Computed values

α-cristobalite SiO2(101) slab bearing 4.9 single silanols (≡Si-OH) per square nanometer of surface, band of the antisymmetric C-H stretch of CH3 bonded to Si (6 modes per cell) at the reacting site before the step O-SiMe3* + SiCl4 → O-SiCl3* + SiMe3Cl (earlier: SiMe3(NMe2) binds at O-H and loses NMe2 as HNMe2), 1.6 nm² per periodic cell; DFT-PBEsol (remark: such values missed their lab check in r2SCAN+rVV10); harmonic wavenumber (intensity-weighted mean) 3036 cm-1